When ScInYGaN4 (P2/m) (+1.6% uniaxial strain along [100]) is calculated with PET-MAD-S 1.6 (machine-learned potential), the atomic volume is 12.3 Å3/atom. When AlB5P6 (Amm2) is calculated with r2SCAN+D3(BJ) (remark: doubtful), the hole effective mass (harmonic mean over directions) is 0.559 m0. We ran GGA-PBEsol on InGaNSb (Pmc21) (-2% uniaxial strain parallel to [001]) and found that its atomic volume is 20.9 Å3/atom. We ran HSE03 on a sheet of SnCl2 (on the lattice of PbCl2) and found that its conduction band minimum below the vacuum level is 4.17 eV. We ran GGA-PBEsol on Au2HgSiTe4 (I-42m) (remark: without LO-TO splitting) and found that its maximum zone-center phonon frequency (no LO-TO splitting) is 322 cm-1. When ScGaN2 (P4/mmm) is calculated with rSCAN, the atomic volume is 10.5 Å3/atom. We ran PBE+U on TiO2 (P3121) (remark: doubtful) and found that its hole effective mass (harmonic mean over directions) is 1.721 m0. As measured, TiO2 (anatase, I41/amd) has a hole mass of 0.8 m_e. We ran LDA on HfSi5C6 (P3m1) and found that its average electron effective mass is 0.93 m0.